DFT results

With DFT (PBEsol), we obtain for P substituting for N in Zr2InN (P63/mmc) (12.5% P) a density of states within about 0.4 eV of the Fermi energy of 0.410 states/eV per atom.